[optB88-vdW//rev-vdW-DF2] reaction W((CH3)3CN)2(N(CH3)2)2(g) + 12 O2(g) → W(s) + 12 CO2(g) + 15 H2(g) + 2 N2(g) (remark: this method missed its lab check, putting depositions too far uphill): electronic reaction energy = -41.37 eV, reaction free energy with each gas at 1 bar (200 °C) = -53.22 eV, reaction free energy with each gas at 1 bar (300 °C) = -55.12 eV, reaction free energy with each gas at 1 bar (400 °C) = -57.07 eV
[r2SCAN+rVV10//rev-vdW-DF2] reaction 31 Ni(CH2CHCH2)2(g) + 6 Si2Cl6(g) + 18 H2(g) → Ni31Si12(s) + 31 CH3CHCH2(g) + 31 CH2CCH2(g) + 36 HCl(g) (remark: this method missed its lab check, putting depositions too far uphill): electronic reaction energy = 16.38 eV, reaction free energy with each gas at 1 bar (200 °C) = -20.94 eV, reaction free energy with each gas at 1 bar (300 °C) = -28.28 eV, reaction free energy with each gas at 1 bar (400 °C) = -35.52 eV